{"formula": "Mn6ZnSnN2", "sg": "P4/mmm", "case": "+3% uniaxial strain along [100]", "xc": "PBEsol", "net magnetization [μ_B/atom]": 0.6}
{"formula": "CaBi2ZrO6", "sg": "R3", "xc": "MACE-MPA-0+D3(BJ) (machine-learned potential)", "lowest zone-centre optic mode frequency (negative when imaginary) [cm^-1]": 78.49}
{"formula": "monoclinic La4PTe2Se", "sg": "P2/m", "xc": "r2SCAN", "mean atomic volume [Å^3/atom]": 31}
{"formula": "NaCl-type hafnium carbide", "xc": "r2SCAN", "near-Fermi-level density of states (DOS, window half-width ≈ 0.2 eV) [states/eV per atom]": 0.117}
{"formula": "Ti5Ge", "sg": "Cmmm", "xc": "r2SCAN", "formation enthalpy [eV atom⁻¹]": -0.3}
{"formula": "monoclinic Ti5Ir", "sg": "C2/m", "xc": "PBEsol", "remark": "without LO-TO splitting", "maximum zone-center phonon frequency (no LO-TO splitting) [cm^-1]": 294}
{"formula": "orthorhombic Cd2LaNi", "sg": "Cmcm", "xc": "PET-OMat-S (machine-learned potential)", "Voigt–Reuss–Hill shear modulus [GPa]": 24.61, "Young's modulus (Voigt–Reuss–Hill average) [GPa]": 65.68, "Poisson's ratio from the Hill-averaged bulk and shear moduli": 0.335, "isotropic aggregate VP [km/s]": 3.534, "isotropic aggregate VS [km/s]": 1.761, "Debye temperature from elastic constants [K]": 209.6}
{"formula": "monoclinic CdMnS2", "sg": "Cm", "xc": "SCAN", "electron effective mass [m_e]": 0.26}